crystal & space group & case & functional & remark & result \\
\hline
TiPd & P4/mmm & - & HISS & - & density of states N(E) averaged over approximately E$_F$ ± 0.2 eV 0.897 states/eV per atom; avg. Fermi velocity v$_F$ 4.663 10⁵ m/s \\
AuAg2S2 & I4/mmm & (101) surface, 3.6 Å film & r2SCAN+SOC & - & density of states N(E) averaged over approximately E$_F$ ± 0.2 eV 0.293 states/eV per atom \\
MgYPdAu & F-43m & (110) surface, 7.2 Å film & DFT-PBEsol & - & density of states N(E) averaged over approximately E$_F$ ± 0.2 eV 0.619 states/eV per atom \\
delta′-Ti2N & I41/amd & (101) surface, 11.2 Å film & DFT-r2SCAN & - & density of states N(E) averaged over approximately E$_F$ ± 0.2 eV 0.700 states/eV per atom \\
ScNiAlN & P4/nmm & - & DFT-HSE06 & - & density of states N(E) averaged over approximately E$_F$ ± 0.2 eV 0.230 states/eV per atom \\
(100)-oriented Ta$_4$Nb$_5$ surface & I4/mmm & t$_{film}$ = 14.7 Å & DFT-PBEsol & - & density of states N(E) averaged over approximately E$_F$ ± 0.2 eV 0.997 states/eV per atom \\
(110)-oriented Au$_5$Cu$_3$ surface & P4/mmm & t$_{film}$ = 6.0 Å & DFT-HSE06 & doubtful & density of states N(E) averaged over approximately E$_F$ ± 0.2 eV 0.265 states/eV per atom \\
CaInAs & P4/nmm & - & WC & - & density of states N(E) averaged over approximately E$_F$ ± 0.2 eV 0.306 states/eV per atom \\
YNi2CuGa4 & R-3m & - & DFT-HSE06 & - & density of states N(E) averaged over approximately E$_F$ ± 0.2 eV 0.346 states/eV per atom \\
Hf5Ru4In & P4/mmm & (110) surface, 9.0 Å film & DFT-r2SCAN & - & density of states N(E) averaged over approximately E$_F$ ± 0.2 eV 0.611 states/eV per atom \\
TiSTe & R$\bar{3}$m & 2D sheet, thickness of 3 layers & optB88-vdW & - & density of states N(E) averaged over approximately E$_F$ ± 0.2 eV 0.441 states/eV per atom \\
Sc5CN4 & I4/m & (001) surface, 9.0 Å film & HISS & - & density of states N(E) averaged over approximately E$_F$ ± 0.2 eV 0.299 states/eV per atom \\